DFT results

Calculations on Na₄S₈ScY₃ (R3̄m) with r2SCAN yield a principal EFG component V_zz at the Y site of 1.87 ×10²¹ V/m², a (V_xx − V_yy)/V_zz at the Y site of 0.24, a principal EFG component V_zz at the Sc site of 0.25 ×10²¹ V/m², a (V_xx − V_yy)/V_zz at the Sc site of 0.00, a Sc quadrupolar coupling magnitude of 1.32 MHz and a highest Sc NQR frequency of 0.283 MHz.
With r2SCAN, we obtain for B₄NiSc (I4/mmm) a principal EFG component V_zz at the Ni site of -3.45 ×10²¹ V/m², a (V_xx − V_yy)/V_zz at the Ni site of 0.64, a Ni quadrupolar coupling magnitude of 13.5 MHz and a highest Ni NQR frequency of 7.20 MHz.